{"formula": "L12 FePd3", "sg": "Pm-3m", "case": "point defect Al_Fe, 1 in every 8 substituted", "xc": "PBEsol", "substitutional energy [eV]": -2.23}
{"formula": "paramelaconite (Cu4O3)", "case": "point defect Cd_Cu (4-fold site), 1 in every 16 substituted", "xc": "r2SCAN", "lattice constant c [Å]": 9.841, "⟨d_NN⟩ (dopant site, 4-fold coordination) [Å]": 2.200, "volumetric strain based on volume per atom [%]": 3.531}
{"formula": "La5CS4", "sg": "I4/m", "case": "(110) surface, 12.9 Å film", "xc": "HSE06", "work function [eV]": 2.18}
{"formula": "SrNiSiN", "sg": "P4/nmm", "xc": "v2-sregTM", "near-Fermi-level density of states (DOS, window half-width ≈ 0.2 eV) [states/eV per atom]": 0.364}